When BiSb7F40 (P-1) is calculated with rev-vdW-DF2, the volume is 14.9 Å³/atom.

We ran r2SCAN on the (010) surface of GdMg2Rh (Cmcm) and found that its surface energy is 0.87 J/m2.

When Zr5CuSb3 (0001) (P63/mcm, no. 193) is calculated with r2SCAN, the work function is 3.26 eV.

When Ag2In2SeS3 (0 0 1) (C2, no. 5) is calculated with r2SCAN+rVV10, the surface energy is 0.52 J/m2.